Computed values

Within PBEsol, Zr3MoC4 [C2/m] is found to have a density of states within about 0.4 eV of the Fermi level of 0.339 states/eV per atom.
Within LDA, a substitutional Bi dopant in gray selenium (Se) ((0001)-oriented, in-plane biaxial strain of +1.6%, 1 of 27 sites doped) is found to have a calculated widest gap near the Fermi level of 0.215 eV and a calculated gap between filled and empty levels of 0.000 eV. Measurements on undoped Se (P3121) find a band gap of 1.86 eV.
Neutral Ru on the W site (site 2 of 2) in W₂RuIrO₈ [No. 35] (24-atom supercell) was studied in PBEsol (remark: doubtful: the average over energy may be far from the value at the Fermi level itself, and can even change the other way), where its density of states within about 0.4 eV of the Fermi level equals 0.351 states/eV per atom.
Pb substituting for In (site 4 of 4) in In4GaP5 [Cm] (1 in 12) was studied in PBEsol (remark: doubtful), where its net spin moment of the cell equals 0.274 μB and its largest spin moment on one atom equals 0.034 μB.
A Ta-on-W substitution in CrWN₂ [No. 25] (Ta doping level: 25%) was studied in PBE, where its density of states within about 0.4 eV of the Fermi level equals 0.591 states/eV per atom.
Within PBE, the CoCu₃(001) surface [No. 63] (slab thickness = 7.0 Å) is found to have a magnetic moment of 0.40 μB per atom.
Within LAK, the TiGe₂O₆(001) surface [No. 5] (slab thickness = 17.3 Å) is found to have an electron affinity of 4.45 eV.
Cu4Al3 [C2/m] was studied in PBEsol, where its volume equals 12.9 Å³ per atom.